Calculated properties

formula, symmetry, case, theory, remark, mean electron mass [electron masses]
monoclinic LuAlTa2O8, "P2, #3", -, OFR2, -, 2.33
rhombohedral Mg2SbAsSe6, "R3, #146", -, DFT (LDA), -, 0.47
monoclinic ScCuSSe, "C2/m, #12", -, HISS, -, 0.94
Hf2S3Se, Pm, "sheet, 1 layer", GLLB-SC, -, 0.44
hexagonal germanium diiodide, "P63mc, #186", "freestanding sheet, layer count 2", MS0, -, 0.24
Sn3SiO8, Immm, -, hybrid DFT (HSE06), -, 0.26
cubic In6Al2PtO8, "Fm-3m, #225", -, HISS+SOC, -, 0.25
rhombohedral GeBi2S4, "R-3m, #166", -, optB86b-vdW, -, 0.23
triclinic ordered In0.5Al0.5As0.125P0.625Sb0.25, "P1, #1", -, DFT (r2SCAN), -, 0.15
orthorhombic CsRb3OBr2, "Immm, #71", -, DFT (r2SCAN), -, 0.41
BeIn2GeN4, I-42m, -, EV93, -, 0.16
monoclinic ordered Cd0.25Zn0.75S0.75Te0.25, "Cm, #8", -, DFT-PBEsol, doubtful: the gap is so narrow that the bands may be inverted, 0.12
BaS2O, Aea2, -, DFT (r2SCAN), doubtful: two programs disagree under PBEsol, 0.90
triclinic SnAu2F8, "P-1, #2", -, HISS, doubtful, 3.97
rhombohedral Sn2PtS6, "R-3, #148", -, r2SCAN+rVV10, -, 0.90
monoclinic YAl2InN4, "C2/m, #12", -, DFT-PBEsol, -, 0.49
monoclinic ordered RbCl0.8I0.2, "C2/m, #12", -, mTASK, doubtful, 0.47
ZnAlSbTe, R3m, -, DFT (LDA), -, 0.09
trigonal TiSnPtSe6, "P312, #149", "freestanding sheet, layer count 4", r2SCAN+rVV10, -, 0.87
monoclinic InAl2P3, "C2/m, #12", -, DFT (r2SCAN), doubtful, 0.24
rhombohedral YRhZn3Cd, "R3m, #160", -, DFT-PBEsol, doubtful: the gap is so narrow that the bands may be inverted, 0.69
triclinic ZnCdMnNbO6, "P1, #1", -, r2SCAN+rVV10, doubtful, 1.00
tetragonal BeHg2PbS4, "P-42m, #111", -, DFT (r2SCAN), -, 0.27
monoclinic Li4SnPbS4Se2, "Cm, #8", -, hybrid DFT (HSE06), -, 0.74